Simulation summary

Q: What does finite-field PBEsol give for those unreacted O-H bonds that were held in place (4 per cell) around the step Hf-O-H* + SiH(NMe2)3 → Hf-O-SiH(NMe2)2* + HNMe2 (earlier: HfCl4 binds at O-H and loses Cl as HCl, then H2O replaces the grafted group's Cl with OH, releasing HCl (three times)) on α-cristobalite SiO2(101) with 4.9 single silanols per nm² (1.6 nm² cell) (remark: not checked against measurements; each bond is taken as a local mode)?
A: The combined infrared band strength of their stretches prior to the step, for polarisation normal to the surface is 32 km/mol.